Calculated properties

Ag2ZnAlF7 in Imma, (1 1 0) surface, terminated by a half-occupied layer of F, with F and F beneath, from the bulk band edges by HSE → electron affinity 4.20 eV
C7H9BrCuN in C2/c, (1 0 0) surface, terminated by 2 H, with 2 H and 2 C beneath, from the bulk band edges by r2SCAN+rVV10 → electron affinity 2.66 eV
C16H17ClO2Sn in Cc, (010) surface, ending in H over H (out of HC), C2Cl (out of HC4Cl), H (out of H2C), C (out of HC2), HC, HC, HC (out of HC2), HC (out of H2C), O, H, HC2 (out of HC4Cl), H3C, C (out of HC), H and Sn, from the bulk band edges by HSE → electron affinity 1.46 eV
K2Co(HPO3)2·2H2O in C2/m, (1 0 0) surface, H-terminated, with K beneath, from the bulk band edges by HSE → electron affinity 0.40 eV